formula; symmetry; system; theory; remark; result
cadmium telluride (CdTe); F-43m; intrinsic SF on (111), n = 10×10²⁰ cm⁻³; r²SCAN; -; dilatation normal to the fault plane 0.013 Å
BN; F-43m; inclusion of four hexagonally stacked layers on (111), both faces together; r²SCAN; -; "dilatation normal to the fault plane 0.075 Å; electron potential-energy step across the fault, towards the cation face 0.168 eV"
GaAs; F-43m; intrinsic stacking fault on (111), with 10×10²⁰ free electrons per cm³; r²SCAN; -; dilatation normal to the fault plane 0.012 Å
GaP; F-43m; coherent twin boundary on (111), a rotation twin, with 2×10²⁰ free electrons per cm³; r²SCAN; -; dilatation normal to the fault plane 0.013 Å
silicon (Si); Fd-3m; extrinsic SF on (111); r²SCAN; -; dilatation normal to the fault plane 0.035 Å
ruthenium metal (Ru); P63/mmc; growth-type intrinsic stacking fault (I1) on (0001); r²SCAN; rough; dilatation normal to the fault plane 0.04 Å
midway position of the rigid shift by 1/6[11-2] across (111) in a random face-centred cubic Au0.75Pt0.25 alloy; -; before any segregation; r²SCAN; rough; dilatation normal to the fault 0.10 Å
gallium antimonide (GaSb); F-43m; CTB on (111), twin of rotation type, equibiaxial in-plane tensile strain of 2%; r²SCAN; -; "dilatation normal to the fault plane 0.018 Å; electron potential-energy step across the fault, towards the cation face -0.002 eV"
halfway point of the 1/2[1-11](110) slip path in a random bcc Mo0.5Nb0.5 alloy; -; before any segregation; r²SCAN; rough; dilatation normal to the fault 0.23 Å
Re; P63/mmc; I2 stacking fault on (0001), under 2% tensile biaxial strain in the plane; r²SCAN; rough; dilatation normal to the fault plane 0.01 Å
the intrinsic stacking fault on (111) in a random zinc-blende Al0.5In0.5As alloy; -; without segregation; r²SCAN; -; dilatation normal to the fault 0.024 Å
zinc(II) sulfide (ZnS); F-43m; (110) antiphase domain boundary with a lateral shift, translated along the interface relative to the ideal geometry; r²SCAN; -; dilatation normal to the fault plane 0.311 Å
midway position of the rigid shift by 1/6[11-2] across (111) in a random face-centred cubic Al0.917Ge0.083 alloy; -; before any segregation; r²SCAN; rough; dilatation normal to the fault 0.12 Å
gallium(III) nitride (GaN); F-43m; hexagonal stacking inclusion, four layers thick, on (111), for the two interfaces together; r²SCAN; -; "dilatation normal to the fault plane -0.013 Å; electron potential-energy step across the fault, towards the cation face 0.356 eV"
ruthenium monosilicide (RuSi); Pm-3m; (110) antiphase boundary, shift vector 1/2[1-11], laterally offset from the ideal fault structure; r²SCAN; rough; dilatation normal to the fault plane 0.13 Å
Pb; Fm-3m; inclusion of four hexagonally stacked layers on (111), both faces together; r²SCAN; rough; dilatation normal to the fault plane 0.06 Å
InN; P63mc; inversion domain boundary of the type IDB* on (10-10), with 10×10²⁰ free electrons per cm³; r²SCAN; -; dilatation normal to the fault plane 0.06 Å
intrinsic (111) stacking fault in a random A1-type Cu0.833Al0.167 solid solution; -; before any segregation; r²SCAN; rough; dilatation normal to the fault 0.00 Å
the intrinsic stacking fault on (111) in a random fcc Cu0.25Pd0.75 alloy; -; without segregation; r²SCAN; rough; dilatation normal to the fault 0.03 Å
intrinsic (111) stacking fault in a random A1-type Ag0.917Sn0.083 solid solution; -; before any segregation; r²SCAN; rough; dilatation normal to the fault 0.02 Å
elemental silver (Ag); Fm-3m; midpoint of the γ-line for 1/6[11-2] displacement on (111), short repeat cell; r²SCAN; rough; dilatation normal to the fault plane 0.08 Å
WSi2; I4/mmm; stacking fault on (110), with a shift of 1/4[1-11]; r²SCAN; rough; dilatation normal to the fault plane -0.06 Å
silicon carbide (SiC); P63mc; single Shockley stacking fault (1SSF) (4,2) on the (0001) plane, 6H, Zhdanov sequence towards the Si face, 3% out-of-plane compression, work done against this fixed stress included; r²SCAN; -; "dilatation normal to the fault plane -0.001 Å; electron potential-energy step across the fault, towards the cation face 0.001 eV"
intrinsic (111) stacking fault in a random A1-type Ag0.833Zn0.167 solid solution; -; before any segregation; r²SCAN; rough; dilatation normal to the fault 0.03 Å
intrinsic stacking fault (ISF) on the (111) plane of random zincblende ZnSe0.5Te0.5; -; before any segregation; r²SCAN; -; dilatation normal to the fault 0.028 Å
osmium (Os); P63/mmc; (0001) intrinsic stacking fault with ...ABABCACA... stacking, ε⊥ = −3% (tension positive), energies as enthalpies at the resulting constant normal stress; r²SCAN; rough; dilatation normal to the fault plane 0.08 Å
ZnTe; F-43m; shifted antiphase boundary on (110), after sliding sideways from the ideal structure; r²SCAN; -; dilatation normal to the fault plane 0.322 Å
the midpoint of the slip by 1/6[11-2] on (111) in a random fcc Au0.917Pd0.083 alloy; -; without segregation; r²SCAN; rough; dilatation normal to the fault 0.10 Å
boron arsenide (BAs); F-43m; intrinsic SF on (111), n = 2×10²⁰ cm⁻³; r²SCAN; -; dilatation normal to the fault plane 0.042 Å
intrinsic stacking fault on (111) in a random diamond-cubic Si0.833Sn0.167 alloy; -; before any segregation; r²SCAN; -; dilatation normal to the fault 0.038 Å
beryllium (Be); P63/mmc; (0001) intrinsic stacking fault with ...ABABCACA... stacking; r²SCAN; rough; dilatation normal to the fault plane 0.06 Å
the intrinsic stacking fault on (111) in a random fcc Cu0.5Pd0.5 alloy; -; without segregation; r²SCAN; rough; dilatation normal to the fault 0.03 Å